Relaxed structures from a DFT study of the reaction Si-O-H* + SiH(NMe2)3 → Si-O-SiH(NMe2)2* + HNMe2 (next cycle's ligand exchange; following O-H* + SiCl4 → O-SiCl3* + HCl and then O-SiCl3* + H2O → O-SiCl2(OH)* + HCl and then O-SiCl2(OH)* + H2O → O-SiCl(OH)2* + HCl and then O-SiCl(OH)2* + H2O → O-Si(OH)3* + HCl; the grafted Si is bonded to one O of the surface) on α-cristobalite SiO2(101) with 4.9 single silanols per nm²

They can include metastable forms, forms that only their symmetry keeps from distorting, and reference structures, such as a clean host or a free molecule. Many lattices were held, and may come from another functional. Learned potentials proposed many of the starting structures, and made any amorphous part.

A slab (6 C, 37 H, 3 N, 67 O and 34 Si atoms), relaxed in r2SCAN+rVV10 with the first 40 atoms held:
147
Lattice="12.8567 0 0 -2.0524 12.6918 0 0 0 27.5" pbc="T T F"
H 7.08 2.814 6
H 3.353 5.987 6
H -0.375 9.16 6
H 8.755 12.333 6
H 1.73 0.184 6.474
H 10.859 3.357 6.474
H 7.132 6.53 6.474
H 3.405 9.703 6.474
O 5.86 1.102 7.332
O 2.133 4.275 7.332
O 11.262 7.448 7.332
O 7.535 10.621 7.332
Si 6.589 2.542 7.355
Si 2.862 5.715 7.355
Si -0.866 8.888 7.355
Si 8.264 12.061 7.355
Si 2.254 0.294 7.843
O 9.266 0.518 7.774
Si 11.383 3.467 7.843
O 5.539 3.691 7.774
Si 7.656 6.64 7.843
O 1.812 6.864 7.774
Si 3.929 9.813 7.843
O 10.942 10.037 7.774
O 0 2.816 7.898
O 9.129 5.989 7.898
O 5.402 9.162 7.898
O 1.675 12.335 7.898
Si 5.232 0.017 8.345
O 2.383 1.84 8.29
Si 1.505 3.19 8.345
O 11.512 5.013 8.29
Si 10.634 6.363 8.345
O 7.785 8.186 8.29
Si 6.907 9.536 8.345
O 4.058 11.358 8.29
O 7.806 2.577 8.414
O 4.078 5.75 8.414
O 0.351 8.923 8.414
O 9.48 12.096 8.414
Si 9.112 1.724 8.845
O 10.41 2.681 8.862
Si 5.378 4.893 8.854
O 6.679 5.85 8.864
Si 1.646 8.064 8.851
O 2.954 9.016 8.87
Si 10.774 11.236 8.851
O -0.773 12.185 8.868
O 1.553 3.834 9.824
O 10.7 7.027 9.808
O 6.893 10.163 9.837
O 5.243 0.596 9.854
O 8.962 1.156 10.345
O 1.415 7.48 10.34
O 10.517 10.652 10.333
O 5.199 4.32 10.355
O 0.183 2.103 11.223
O 9.202 5.363 11.16
Si 10.012 6.762 11.233
Si 4.632 0.378 11.333
Si 0.918 3.545 11.273
O 5.462 8.544 11.33
Si 6.278 9.946 11.313
O 1.789 11.657 11.399
O -0.143 4.715 11.621
O 8.996 7.966 11.56
O 3.622 1.598 11.654
O 5.308 11.176 11.706
Si 11.062 10.81 11.849
Si 9.481 1.422 11.855
Si 5.698 4.528 11.884
Si 1.918 7.637 11.867
O -0.329 10.141 11.94
O 3.394 7.007 12.028
O 10.933 0.774 12.117
O 7.181 3.926 12.105
O 9.614 2.994 12.203
O -1.628 12.368 12.241
Si 8.723 4.334 12.321
O 5.803 6.098 12.265
O 2.049 9.188 12.307
O 5.813 0.429 12.437
Si 12.495 1.079 12.363
O 2.074 3.581 12.404
O 11.162 6.732 12.371
Si 4.907 7.437 12.378
O 7.47 9.938 12.402
Si 1.165 10.543 12.395
Si -0.389 5.854 12.746
Si 8.77 9.044 12.748
O 8.411 0.715 12.817
Si 3.4 2.732 12.795
O 4.671 3.735 12.849
O 0.892 6.841 12.835
O 10.047 10.035 12.846
Si 5.142 12.352 12.816
O -0.121 1.763 13.827
O 8.944 5.056 13.771
O 4.922 8.044 13.892
O 1.155 11.067 13.915
H 0.795 1.739 14.143
H 9.846 5.008 14.123
O 8.435 8.252 14.129
O 3.059 2.065 14.231
O -0.766 5.153 14.169
H 8.644 7.307 14.15
H -0.398 4.276 14.336
H 5.785 8.214 14.291
O 5.097 11.831 14.338
H 3.652 1.397 14.632
H 4.554 11.05 14.599
H 7.835 12.053 14.7
H 3.31 9.28 14.839
H -0.787 9.324 14.858
H -1.478 11.67 14.889
H 10.938 7.983 15.106
H 5.549 0.073 15.189
O 3.317 10.17 15.21
Si 1.99 11.134 15.314
H 8.184 10.441 15.372
O 2.562 12.672 15.437
C -1.358 8.78 15.614
C 8.009 11.488 15.627
H 1.666 0.903 16.047
H 10.809 1.382 16.011
Si 10.695 11.369 16.171
H 7.084 11.545 16.215
H -0.643 8.308 16.303
N 10.589 9.675 16.304
N 9.129 12.014 16.392
O 1.119 10.704 16.572
H 9.103 8.247 16.725
C 10.942 0.678 16.848
H 0.27 11.18 16.852
C 1.587 0.701 17.118
C 9.721 8.993 17.243
N -1.048 12.072 17.334
H 2.599 0.745 17.539
H 10.033 0.716 17.462
H 11.773 1.032 17.46
H 0.995 1.506 17.575
H 9.054 9.708 17.729
H 10.296 8.468 18.021
C -1.23 11.766 18.749
H -1.619 10.752 18.861
H -1.928 12.461 19.237
H -0.27 11.824 19.274

A slab (6 C, 37 H, 3 N, 67 O and 34 Si atoms), relaxed in r2SCAN+rVV10 with the first 40 atoms held:
147
Lattice="12.8567 0 0 -2.0524 12.6918 0 0 0 27.5" pbc="T T F"
H 7.08 2.814 6
H 3.353 5.987 6
H -0.375 9.16 6
H 8.755 12.333 6
H 1.73 0.184 6.474
H 10.859 3.357 6.474
H 7.132 6.53 6.474
H 3.405 9.703 6.474
O 5.86 1.102 7.332
O 2.133 4.275 7.332
O 11.262 7.448 7.332
O 7.535 10.621 7.332
Si 6.589 2.542 7.355
Si 2.862 5.715 7.355
Si -0.866 8.888 7.355
Si 8.264 12.061 7.355
Si 2.254 0.294 7.843
O 9.266 0.518 7.774
Si 11.383 3.467 7.843
O 5.539 3.691 7.774
Si 7.656 6.64 7.843
O 1.812 6.864 7.774
Si 3.929 9.813 7.843
O 10.942 10.037 7.774
O 0 2.816 7.898
O 9.129 5.989 7.898
O 5.402 9.162 7.898
O 1.675 12.335 7.898
Si 5.232 0.017 8.345
O 2.383 1.84 8.29
Si 1.505 3.19 8.345
O 11.512 5.013 8.29
Si 10.634 6.363 8.345
O 7.785 8.186 8.29
Si 6.907 9.536 8.345
O 4.058 11.358 8.29
O 7.806 2.577 8.414
O 4.078 5.75 8.414
O 0.351 8.923 8.414
O 9.48 12.096 8.414
Si 5.384 4.897 8.846
Si 10.773 11.237 8.845
Si 9.105 1.718 8.853
O 10.41 2.67 8.867
O 6.681 5.855 8.863
Si 1.651 8.066 8.854
O 2.952 9.024 8.865
O -0.773 12.187 8.87
O 1.549 3.789 9.844
O 10.682 7.023 9.813
O 6.942 10.197 9.818
O 5.202 0.608 9.853
O 5.24 4.325 10.347
O 1.477 7.478 10.349
O 10.506 10.637 10.317
O 8.89 1.15 10.351
O 9.328 5.269 11.2
O 5.476 8.538 11.199
O 0.179 2.116 11.347
Si 0.93 3.546 11.313
Si 10.045 6.719 11.256
Si 6.296 9.931 11.265
Si 4.636 0.43 11.356
O 1.785 11.723 11.489
O -0.117 4.739 11.622
O 8.972 7.868 11.619
O 3.663 1.666 11.729
O 5.291 11.131 11.654
Si 11.078 10.775 11.819
Si 9.464 1.318 11.858
Si 5.776 4.583 11.854
Si 1.98 7.669 11.878
O -0.308 10.12 11.878
O 10.931 0.664 11.969
O 7.234 3.94 12.104
O 3.462 7.062 12.092
O 5.903 6.155 12.203
O 9.602 2.873 12.274
Si 4.996 7.484 12.337
O 2.08 9.229 12.282
O -1.622 12.321 12.258
O 5.878 0.495 12.393
Si 12.455 1.01 12.384
O 2.098 3.63 12.433
Si 8.79 4.266 12.36
O 11.215 6.764 12.371
O 7.465 9.896 12.383
Si 1.156 10.55 12.417
Si -0.336 5.887 12.745
Si 8.771 9.013 12.746
Si 3.465 2.856 12.818
O 4.72 3.867 12.832
O 0.954 6.854 12.827
O 10.065 9.983 12.808
Si 5.105 12.281 12.777
O 8.459 0.54 12.86
O 9.02 4.978 13.811
O 5.191 8.172 13.805
O 12.581 1.589 13.894
O 1.077 10.983 13.953
H 9.933 4.961 14.141
O -0.714 5.186 14.168
H 6.087 8.124 14.169
O 8.434 8.327 14.186
O 4.785 11.612 14.233
O 3.285 2.305 14.332
H 8.802 7.448 14.346
H 4.908 10.658 14.315
H -0.265 4.364 14.396
H 0.218 1.015 14.507
H 3.987 1.727 14.703
H 2.165 1.132 14.901
H -0.979 8.102 14.851
H 1.44 8.25 15.014
H 10.668 10.196 15.135
H 3.213 12.358 15.116
O 1.833 0.266 15.224
Si 1.011 11.879 15.314
O 4.431 0.094 15.378
H 2.372 6.899 15.682
C 1.763 7.777 15.942
C 10.558 10.347 16.21
Si -0.965 7.874 16.321
H 10.802 11.391 16.441
H 10.457 4.68 16.456
H 2.401 8.494 16.477
H 9.502 10.183 16.469
H 8.73 6.427 16.619
O 0.877 10.926 16.591
N 0.613 7.393 16.744
H 0.092 10.31 16.675
H -0.722 5.099 16.853
N -1.398 9.455 16.935
N 10.8 6.711 16.952
C 11.094 5.3 17.104
H 9.202 8.075 17.068
C 9.415 7.019 17.247
H 1.583 5.931 17.915
C 0.986 6.846 18.033
H 10.916 4.975 18.14
H 9.168 6.792 18.294
C -1.496 9.625 18.381
H 0.098 6.597 18.618
H 1.589 7.56 18.614
H -1.26 10.66 18.654
H 10.355 9.393 18.76
H -0.78 8.972 18.887

A slab (6 C, 37 H, 3 N, 67 O and 34 Si atoms), relaxed in r2SCAN+rVV10 with the first 40 atoms held:
147
Lattice="12.8567 0 0 -2.0524 12.6918 0 0 0 27.5" pbc="T T F"
H 7.08 2.814 6
H 3.353 5.987 6
H -0.375 9.16 6
H 8.755 12.333 6
H 1.73 0.184 6.474
H 10.859 3.357 6.474
H 7.132 6.53 6.474
H 3.405 9.703 6.474
O 5.86 1.102 7.332
O 2.133 4.275 7.332
O 11.262 7.448 7.332
O 7.535 10.621 7.332
Si 6.589 2.542 7.355
Si 2.862 5.715 7.355
Si -0.866 8.888 7.355
Si 8.264 12.061 7.355
Si 2.254 0.294 7.843
O 9.266 0.518 7.774
Si 11.383 3.467 7.843
O 5.539 3.691 7.774
Si 7.656 6.64 7.843
O 1.812 6.864 7.774
Si 3.929 9.813 7.843
O 10.942 10.037 7.774
O 0 2.816 7.898
O 9.129 5.989 7.898
O 5.402 9.162 7.898
O 1.675 12.335 7.898
Si 5.232 0.017 8.345
O 2.383 1.84 8.29
Si 1.505 3.19 8.345
O 11.512 5.013 8.29
Si 10.634 6.363 8.345
O 7.785 8.186 8.29
Si 6.907 9.536 8.345
O 4.058 11.358 8.29
O 7.806 2.577 8.414
O 4.078 5.75 8.414
O 0.351 8.923 8.414
O 9.48 12.096 8.414
Si 9.104 1.716 8.85
Si 5.383 4.896 8.844
Si 10.775 11.238 8.846
O 10.409 2.671 8.867
O 6.681 5.853 8.865
Si 1.654 8.066 8.855
O 2.952 9.026 8.867
O -0.773 12.188 8.87
O 5.222 0.626 9.846
O 1.551 3.799 9.841
O 10.656 7.012 9.823
O 6.931 10.218 9.804
O 8.897 1.116 10.335
O 5.219 4.31 10.337
O 10.528 10.646 10.326
O 1.497 7.475 10.353
O 5.508 8.53 11.194
Si 4.639 0.429 11.339
O 0.153 2.14 11.324
Si 0.93 3.556 11.308
O 9.31 5.311 11.279
Si 10.04 6.753 11.291
Si 6.298 9.941 11.254
O 1.783 11.719 11.414
O -0.102 4.756 11.635
O 3.658 1.655 11.718
O 9.003 7.928 11.67
O 5.268 11.121 11.65
Si 9.466 1.305 11.839
Si 5.773 4.558 11.839
Si 11.088 10.809 11.831
Si 2.008 7.679 11.88
O -0.304 10.141 11.929
O 10.932 0.649 11.982
O 7.222 3.89 12.061
O 3.49 7.084 12.115
O 9.613 2.866 12.211
O 5.915 6.128 12.179
O -1.594 12.361 12.245
Si 5.04 7.475 12.337
O 2.092 9.244 12.267
O 7.478 9.947 12.349
O 5.857 0.472 12.405
Si 12.454 1.032 12.369
O 2.095 3.615 12.431
Si 8.768 4.235 12.368
O 11.245 6.788 12.373
Si 1.185 10.574 12.392
O 8.45 0.542 12.843
Si 3.463 2.841 12.81
O 4.718 3.851 12.828
Si -0.313 5.906 12.752
O 0.981 6.873 12.84
Si 8.773 9.079 12.793
O 10.067 10.058 12.839
Si 5.103 12.274 12.773
O 5.287 8.149 13.804
O -0.259 1.637 13.872
O 8.927 4.819 13.873
O 1.195 11.065 13.913
H 6.21 8.138 14.107
H 9.833 4.948 14.186
O -0.675 5.227 14.194
O 8.386 8.435 14.211
O 4.817 11.614 14.242
O 3.276 2.281 14.322
H 4.941 10.659 14.319
H -0.261 4.379 14.393
H 0.199 1.058 14.502
H 11.454 7.87 14.649
H 0.154 8.72 14.646
H 3.994 1.741 14.713
H -1.361 9.639 14.716
H 2.167 1.09 14.908
H 8.883 8.448 15.092
C -0.86 8.731 15.059
H 3.253 12.395 15.173
O 1.865 0.227 15.266
Si 1.072 11.872 15.319
H 10.064 11.921 15.353
O 4.47 0.11 15.461
H 8.89 10.605 15.485
H 8.727 6.291 16.06
C 9.411 11.379 16.051
H 10.47 6.568 16.173
H 8.659 12.087 16.423
N -0.804 8.714 16.52
H -0.203 6.67 16.647
H 0.254 10.144 16.596
O 0.943 10.858 16.552
C 9.511 6.771 16.654
H 1.106 7.862 16.737
H 7.168 8.026 16.679
N 9.266 8.222 16.712
C 0.07 7.661 17.035
N 10.161 10.811 17.156
C 7.945 8.491 17.296
Si 10.595 9.182 17.341
H 7.761 9.566 17.336
H -1.411 12.473 17.441
H 9.516 6.314 17.654
C 10.765 11.828 18.008
H 0.024 7.637 18.125
H 7.857 8.083 18.312
H 9.986 12.455 18.463
H 10.865 8.916 18.776
H -1.52 11.361 18.813

A slab (18 H, 67 O and 33 Si atoms), relaxed in r2SCAN+rVV10 with the first 40 atoms held:
118
Lattice="12.8567 0 0 -2.0524 12.6918 0 0 0 27.5" pbc="T T F"
H 7.08 2.814 6
H 3.353 5.987 6
H -0.375 9.16 6
H 8.755 12.333 6
H 1.73 0.184 6.474
H 10.859 3.357 6.474
H 7.132 6.53 6.474
H 3.405 9.703 6.474
O 5.86 1.102 7.332
O 2.133 4.275 7.332
O 11.262 7.448 7.332
O 7.535 10.621 7.332
Si 6.589 2.542 7.355
Si 2.862 5.715 7.355
Si -0.866 8.888 7.355
Si 8.264 12.061 7.355
Si 2.254 0.294 7.843
O 9.266 0.518 7.774
Si 11.383 3.467 7.843
O 5.539 3.691 7.774
Si 7.656 6.64 7.843
O 1.812 6.864 7.774
Si 3.929 9.813 7.843
O 10.942 10.037 7.774
O 0 2.816 7.898
O 9.129 5.989 7.898
O 5.402 9.162 7.898
O 1.675 12.335 7.898
Si 5.232 0.017 8.345
O 2.383 1.84 8.29
Si 1.505 3.19 8.345
O 11.512 5.013 8.29
Si 10.634 6.363 8.345
O 7.785 8.186 8.29
Si 6.907 9.536 8.345
O 4.058 11.358 8.29
O 7.806 2.577 8.414
O 4.078 5.75 8.414
O 0.351 8.923 8.414
O 9.48 12.096 8.414
Si 9.112 1.722 8.848
Si 1.647 8.065 8.849
Si 10.773 11.237 8.847
O 10.41 2.68 8.864
Si 5.379 4.892 8.857
O 6.68 5.85 8.865
O 2.954 9.017 8.871
O -0.771 12.182 8.87
O 5.256 0.611 9.849
O 1.557 3.834 9.822
O 10.693 7.021 9.813
O 6.903 10.156 9.841
O 8.963 1.147 10.346
O 1.414 7.482 10.338
O 10.493 10.659 10.328
O 5.201 4.322 10.36
O 0.23 2.062 11.216
O 9.243 5.319 11.17
Si 10.034 6.728 11.249
Si 4.661 0.356 11.328
Si 0.938 3.518 11.273
O 5.531 8.493 11.338
Si 6.32 9.91 11.326
O 1.848 11.614 11.345
O -0.138 4.668 11.637
O 9.01 7.915 11.613
O 3.63 1.543 11.691
O 5.322 11.11 11.743
O -0.304 10.118 11.839
Si 11.083 10.789 11.825
Si 9.502 1.38 11.857
Si 5.713 4.498 11.89
Si 1.936 7.611 11.861
O 3.419 6.997 11.991
O 10.967 0.745 12.086
O 7.199 3.898 12.084
O 9.623 2.947 12.228
Si 8.741 4.295 12.327
O 5.81 6.059 12.309
O 2.053 9.16 12.331
Si 1.176 10.52 12.325
O -1.596 12.333 12.268
O 5.844 0.391 12.43
Si 12.525 1.05 12.36
O 2.106 3.569 12.387
O 11.198 6.706 12.372
Si 4.927 7.409 12.382
O 7.524 9.923 12.403
O 8.453 0.642 12.822
Si 3.412 2.705 12.807
Si -0.363 5.818 12.754
O 0.928 6.795 12.829
Si 8.815 9.026 12.776
O 10.111 9.998 12.848
Si 5.164 12.306 12.83
O 4.702 3.683 12.85
O -0.103 1.737 13.819
O 8.947 5.014 13.779
O 1.098 11.099 13.83
O 4.896 8.038 13.887
H 9.84 4.947 14.149
H 0.803 1.708 14.164
O -0.735 5.14 14.187
O 8.509 8.302 14.196
O 3.037 2.076 14.25
H 8.717 7.361 14.259
H 5.743 8.195 14.322
H -0.352 4.276 14.38
O 5.082 11.804 14.363
H 4.542 11.027 14.613
H 3.627 1.431 14.686
H 3.146 9.297 14.844
H 5.527 0.057 15.199
O 3.169 10.173 15.248
Si 1.891 11.201 15.24
O 2.533 12.688 15.43
H -0.001 10.57 16.249
O 0.851 10.962 16.449

A slab (18 H, 67 O and 33 Si atoms), relaxed in r2SCAN+rVV10 with the first 40 atoms held:
118
Lattice="12.8567 0 0 -2.0524 12.6918 0 0 0 27.5" pbc="T T F"
H 7.08 2.814 6
H 3.353 5.987 6
H -0.375 9.16 6
H 8.755 12.333 6
H 1.73 0.184 6.474
H 10.859 3.357 6.474
H 7.132 6.53 6.474
H 3.405 9.703 6.474
O 5.86 1.102 7.332
O 2.133 4.275 7.332
O 11.262 7.448 7.332
O 7.535 10.621 7.332
Si 6.589 2.542 7.355
Si 2.862 5.715 7.355
Si -0.866 8.888 7.355
Si 8.264 12.061 7.355
Si 2.254 0.294 7.843
O 9.266 0.518 7.774
Si 11.383 3.467 7.843
O 5.539 3.691 7.774
Si 7.656 6.64 7.843
O 1.812 6.864 7.774
Si 3.929 9.813 7.843
O 10.942 10.037 7.774
O 0 2.816 7.898
O 9.129 5.989 7.898
O 5.402 9.162 7.898
O 1.675 12.335 7.898
Si 5.232 0.017 8.345
O 2.383 1.84 8.29
Si 1.505 3.19 8.345
O 11.512 5.013 8.29
Si 10.634 6.363 8.345
O 7.785 8.186 8.29
Si 6.907 9.536 8.345
O 4.058 11.358 8.29
O 7.806 2.577 8.414
O 4.078 5.75 8.414
O 0.351 8.923 8.414
O 9.48 12.096 8.414
Si 5.383 4.897 8.846
Si 10.773 11.236 8.847
Si 9.105 1.718 8.852
O 10.411 2.671 8.867
O 6.682 5.854 8.864
Si 1.651 8.064 8.853
O 2.951 9.024 8.866
O -0.773 12.186 8.871
O 5.211 0.618 9.849
O 1.54 3.791 9.845
O 10.691 7.021 9.815
O 6.941 10.204 9.814
O 8.895 1.149 10.349
O 5.231 4.323 10.345
O 1.48 7.467 10.346
O 10.507 10.638 10.321
O 9.333 5.28 11.205
O 5.492 8.535 11.199
Si 4.637 0.439 11.347
Si 0.93 3.558 11.32
Si 10.053 6.728 11.26
Si 6.301 9.934 11.264
O 0.174 2.13 11.363
O 1.777 11.734 11.462
O -0.104 4.757 11.644
O 8.984 7.884 11.613
O 3.664 1.672 11.722
O 5.289 11.128 11.658
Si 5.777 4.577 11.85
Si 11.077 10.776 11.826
Si 9.468 1.32 11.856
Si 1.991 7.674 11.871
O -0.306 10.122 11.881
O 10.933 0.664 11.975
O 7.236 3.932 12.081
O 3.471 7.065 12.091
O 5.907 6.148 12.198
O 2.099 9.241 12.242
O 9.606 2.876 12.269
Si 5.008 7.482 12.336
O -1.617 12.325 12.255
O 5.871 0.49 12.394
Si 12.457 1.013 12.391
O 2.106 3.641 12.43
Si 8.788 4.265 12.352
O 11.219 6.776 12.381
O 7.478 9.915 12.374
Si 1.168 10.552 12.385
Si 8.774 9.023 12.747
Si 3.467 2.857 12.816
O 4.73 3.858 12.836
Si -0.326 5.909 12.762
O 0.959 6.889 12.842
O 10.074 9.986 12.826
Si 5.105 12.284 12.775
O 8.457 0.545 12.855
O 8.997 4.972 13.808
O 5.208 8.169 13.802
O 12.591 1.588 13.9
O 1.116 10.976 13.929
H 9.893 4.915 14.172
O -0.698 5.239 14.2
H 6.108 8.132 14.157
O 8.406 8.32 14.17
O 4.785 11.625 14.236
O 3.271 2.297 14.325
H 8.74 7.426 14.317
H 4.943 10.679 14.34
H 0.158 0.988 14.536
H -0.194 4.47 14.485
H 3.986 1.745 14.706
H 2.152 1.098 14.933
H 3.254 12.375 15.118
O 1.866 0.223 15.268
Si 1.063 11.871 15.281
O 4.463 0.101 15.37
H 0.617 9.986 16.402
O 0.96 10.869 16.547

A slab (4 C, 30 H, 2 N, 67 O and 34 Si atoms), relaxed in r2SCAN+rVV10 with the first 40 atoms held:
137
Lattice="12.8567 0 0 -2.0524 12.6918 0 0 0 27.5" pbc="T T F"
H 7.08 2.814 6
H 3.353 5.987 6
H -0.375 9.16 6
H 8.755 12.333 6
H 1.73 0.184 6.474
H 10.859 3.357 6.474
H 7.132 6.53 6.474
H 3.405 9.703 6.474
O 5.86 1.102 7.332
O 2.133 4.275 7.332
O 11.262 7.448 7.332
O 7.535 10.621 7.332
Si 6.589 2.542 7.355
Si 2.862 5.715 7.355
Si -0.866 8.888 7.355
Si 8.264 12.061 7.355
Si 2.254 0.294 7.843
O 9.266 0.518 7.774
Si 11.383 3.467 7.843
O 5.539 3.691 7.774
Si 7.656 6.64 7.843
O 1.812 6.864 7.774
Si 3.929 9.813 7.843
O 10.942 10.037 7.774
O 0 2.816 7.898
O 9.129 5.989 7.898
O 5.402 9.162 7.898
O 1.675 12.335 7.898
Si 5.232 0.017 8.345
O 2.383 1.84 8.29
Si 1.505 3.19 8.345
O 11.512 5.013 8.29
Si 10.634 6.363 8.345
O 7.785 8.186 8.29
Si 6.907 9.536 8.345
O 4.058 11.358 8.29
O 7.806 2.577 8.414
O 4.078 5.75 8.414
O 0.351 8.923 8.414
O 9.48 12.096 8.414
Si 5.383 4.896 8.845
Si 10.773 11.236 8.848
Si 9.104 1.718 8.852
O 10.41 2.671 8.867
O 6.681 5.854 8.863
Si 1.652 8.065 8.853
O 2.951 9.026 8.865
O -0.774 12.187 8.87
O 1.541 3.796 9.843
O 10.686 7.021 9.815
O 6.938 10.211 9.81
O 5.202 0.608 9.853
O 8.886 1.149 10.347
O 5.233 4.316 10.341
O 1.494 7.466 10.347
O 10.516 10.639 10.325
O 9.32 5.288 11.209
O 5.472 8.553 11.186
O 0.17 2.132 11.35
Si 0.924 3.56 11.314
Si 10.045 6.733 11.26
Si 6.286 9.949 11.256
Si 4.628 0.448 11.354
O 1.758 11.752 11.499
O -0.118 4.756 11.634
O 8.981 7.896 11.611
O 5.279 11.146 11.648
O 3.666 1.695 11.715
Si 5.776 4.587 11.843
Si 11.072 10.786 11.835
Si 9.46 1.322 11.854
Si 1.993 7.681 11.874
O -0.315 10.13 11.916
O 10.926 0.666 11.964
O 7.23 3.935 12.089
O 3.473 7.079 12.121
O 5.914 6.161 12.166
O 2.092 9.25 12.239
O 9.602 2.88 12.261
Si 5.018 7.494 12.331
O -1.625 12.336 12.257
O 5.864 0.506 12.399
Si 12.447 1.023 12.384
O 2.095 3.648 12.431
Si 8.783 4.267 12.356
O 11.211 6.778 12.382
O 7.461 9.924 12.367
Si 1.161 10.557 12.418
Si 8.759 9.036 12.74
Si 3.465 2.878 12.81
O 4.718 3.889 12.834
Si -0.333 5.908 12.752
O 0.952 6.885 12.827
O 10.055 10.002 12.827
Si 5.096 12.293 12.774
O 8.451 0.55 12.856
O 9 4.966 13.814
O 5.266 8.173 13.792
O 12.565 1.61 13.89
O 1.132 10.956 13.969
H 6.18 8.139 14.118
H 9.898 4.912 14.173
O -0.695 5.234 14.193
O 8.374 8.334 14.16
O 4.767 11.623 14.229
O 3.278 2.315 14.319
H 8.762 7.47 14.343
H 4.968 10.685 14.339
H 0.165 1.027 14.521
H -0.203 4.449 14.459
H 3.986 1.758 14.705
H 2.151 1.135 14.842
H 2.889 8.491 14.829
H 11.506 8.292 14.895
H 3.198 12.362 15.117
O 1.823 0.269 15.168
H 1.387 7.645 15.26
Si 0.995 11.894 15.291
O 4.42 0.095 15.398
H -1.32 9.974 15.451
C 2.384 7.911 15.616
H 2.96 6.986 15.758
C 11.4 8.942 15.78
H 10.367 8.845 16.14
H -0.601 6.494 16.573
O 0.715 10.967 16.559
N -0.51 8.597 16.815
H 4.166 9.639 16.77
N 2.285 8.651 16.86
Si 0.861 9.494 17.275
C -0.704 7.264 17.353
C 3.568 8.993 17.435
H 4.16 8.09 17.632
H 11.153 7.161 17.797
H 0.034 7.052 18.132
H 3.432 9.523 18.381
H 0.959 9.753 18.727

A slab (4 C, 30 H, 2 N, 67 O and 34 Si atoms), relaxed in r2SCAN+rVV10 with the first 40 atoms held:
137
Lattice="12.8567 0 0 -2.0524 12.6918 0 0 0 27.5" pbc="T T F"
H 7.08 2.814 6
H 3.353 5.987 6
H -0.375 9.16 6
H 8.755 12.333 6
H 1.73 0.184 6.474
H 10.859 3.357 6.474
H 7.132 6.53 6.474
H 3.405 9.703 6.474
O 5.86 1.102 7.332
O 2.133 4.275 7.332
O 11.262 7.448 7.332
O 7.535 10.621 7.332
Si 6.589 2.542 7.355
Si 2.862 5.715 7.355
Si -0.866 8.888 7.355
Si 8.264 12.061 7.355
Si 2.254 0.294 7.843
O 9.266 0.518 7.774
Si 11.383 3.467 7.843
O 5.539 3.691 7.774
Si 7.656 6.64 7.843
O 1.812 6.864 7.774
Si 3.929 9.813 7.843
O 10.942 10.037 7.774
O 0 2.816 7.898
O 9.129 5.989 7.898
O 5.402 9.162 7.898
O 1.675 12.335 7.898
Si 5.232 0.017 8.345
O 2.383 1.84 8.29
Si 1.505 3.19 8.345
O 11.512 5.013 8.29
Si 10.634 6.363 8.345
O 7.785 8.186 8.29
Si 6.907 9.536 8.345
O 4.058 11.358 8.29
O 7.806 2.577 8.414
O 4.078 5.75 8.414
O 0.351 8.923 8.414
O 9.48 12.096 8.414
Si 5.382 4.895 8.845
Si 10.771 11.235 8.849
Si 9.104 1.718 8.853
O 10.41 2.67 8.866
O 6.682 5.852 8.865
Si 1.652 8.066 8.856
O 2.954 9.022 8.866
O -0.775 12.185 8.87
O 5.243 0.656 9.833
O 10.692 7.008 9.82
O 6.931 10.204 9.813
O 1.533 3.775 9.853
O 8.889 1.145 10.348
O 5.216 4.315 10.34
O 10.491 10.637 10.322
O 1.484 7.487 10.357
O 9.343 5.244 11.203
O 5.53 8.484 11.187
O 1.794 11.652 11.237
Si 4.62 0.383 11.297
O 0.143 2.094 11.347
Si 0.917 3.515 11.322
Si 10.056 6.697 11.263
Si 6.3 9.906 11.261
O 8.975 7.843 11.614
O 3.616 1.58 11.713
O -0.115 4.713 11.66
O 5.264 11.07 11.675
Si 11.062 10.757 11.828
Si 9.434 1.296 11.866
Si 5.754 4.533 11.85
Si 1.981 7.68 11.89
O -0.313 10.126 11.86
O 10.897 0.637 12.002
O 7.225 3.909 12.066
O 3.468 7.087 12.111
O 5.869 6.096 12.234
O 9.582 2.848 12.297
Si 5.016 7.461 12.34
O 2.067 9.242 12.293
Si 1.172 10.587 12.294
O -1.655 12.301 12.28
O 5.807 0.399 12.4
Si 12.426 0.994 12.393
O 2.092 3.565 12.438
Si 8.774 4.244 12.351
O 11.221 6.746 12.386
O 7.488 9.905 12.358
Si 8.765 8.991 12.737
O 8.399 0.52 12.84
Si 3.45 2.769 12.808
O 4.72 3.762 12.815
Si -0.326 5.875 12.768
O 0.968 6.84 12.831
O 10.078 9.935 12.825
Si 5.066 12.23 12.787
O 1.195 11.299 13.723
O 8.968 4.97 13.802
O 5.25 8.166 13.794
O 12.58 1.597 13.893
H 6.164 8.141 14.12
H 9.862 4.924 14.172
O -0.684 5.205 14.212
O 8.358 8.286 14.152
O 3.262 2.209 14.323
H 8.689 7.39 14.3
O 4.776 11.583 14.258
H -0.251 4.371 14.431
H 0.052 8.858 14.449
H 4.915 10.632 14.352
H 0.116 0.991 14.541
H 3.983 1.703 14.739
H 2.092 1.064 15.04
Si 0.972 11.818 15.244
H 3.117 6.648 15.275
H 10.777 8.386 15.258
H 3.165 12.281 15.285
O 1.793 0.187 15.355
O 2.333 12.65 15.626
H 1.417 6.347 15.69
Si 0.545 8.93 15.845
H 4.089 8.899 15.86
C 2.329 6.856 16.013
H 10.609 6.853 16.143
N 2.092 8.284 16.14
C 10.879 7.917 16.24
O 0.668 10.548 16.183
C 3.262 9.02 16.573
N -0.621 8.063 16.722
H 3.033 10.082 16.681
H 10.151 8.39 16.913
H 2.644 6.419 16.973
H 3.614 8.656 17.55
H -0.603 6.404 18.021
C -0.397 7.485 18.029
H 0.643 7.63 18.331
H -1.042 7.942 18.792
